* ZnNiSi2O6 (C2/c): r²SCAN G 62 GPa, modulus of elasticity 157 GPa
* Sr4BiNTe (I4mm): AMSET without the carriers' screening of phonons (r²SCAN's bands fitted to HSE06's, with spin-orbit coupling) AMSET hole drift mobility at T = 600 K 17 cm²/Vs, p-type PF_max (AMSET, 600 K) 4.4 μW/(cm K²), Seebeck coefficient calculated with AMSET at 600 K and a hole concentration of 10¹⁹ cm⁻³ 288 μV K⁻¹, peak p-type ZT at 600 K with an assumed lattice thermal conductivity 0.17, second-best-axis μ_p at 600 K computed with AMSET 22 cm²/Vs, hole POP scattering rate at 600 K (undoped crystal) 207.6 per ps
* Li₂SiSe₃ (Cc), (100) surface: r²SCAN+rVV10 surface energy 0.51 J/m^2
* δ-SrSiO₃: Boltzmann equation in the hybrid HSE06 relative coherence contribution to the lattice thermal conductivity at 300 K (BTE, HSE06) 14.57 %, ratio of κ_L along the most conductive direction to that along the least conductive at 300 K (Boltzmann transport, HSE06) 1.67, lattice thermal conductivity along the least conductive direction at 300 K (BTE, HSE06) 1.69 W m⁻¹ K⁻¹, average frequency-normalised phonon broadening at 300 K at the HSE06 level 2.3 %, average lattice thermal conductivity at 300 K from the Boltzmann transport equation (HSE06) 2.17 W m⁻¹ K⁻¹